First-principles data

Crystal & Space group & Method & Remark & Energy of formation [eV per atom] \\
\hline
TaW3Mo2 & Cmm2 & DFT-LDA & doubtful: it includes the strain energy of another functional's geometry & -0.03 \\
SrTa2S4O2 & C2 & HSE06 hybrid DFT & - & -1.90 \\